{"compound": "La3In", "system": "slab cut parallel to the (111) plane, around 9 angstroms thick, outermost indium swapped out for aluminum", "method": "DFT (PBE)", "mean density of states in a window of roughly ±0.2 eV centred on EF [states/eV per atom]": 1.370}
{"compound": "Sn2SiC(11-20) surface", "space_group": "R3m", "system": "film thickness 7.7 Å", "method": "DFT-LDA", "mean density of states in a window of roughly ±0.2 eV centred on EF [states/eV per atom]": 0.330}